Computed values

compound; space group; case; theory; γ_surf [J m-2]
MgReN2 (11-20); P6_3/mmc; 4.3 Å slab; DFT-r2SCAN; 1.9
NiCuAl2; P4/mmm; (110) surface, 8.3 Å film; DFT-PBE; 1.3